monoclinic zirconium titanium tantalum nitride (Zr3Ti2TaN6) (C2/m) was studied in PBEsol, where its elastic-constant Debye temperature T_D equals 687.6 K.
orthorhombic MgLa3Pt2AuIn2 (Amm2) was studied in PBEsol, where its elastic-constant Debye temperature T_D equals 201.4 K.